First-principles data

Compound	Space group	Method	Mean electron effective mass [m_e]
CsAlSe2	C2/c	optB88-vdW	0.27
magnesium cadmium mercury telluride MgCd2HgTe4	#156	PBEsol	0.04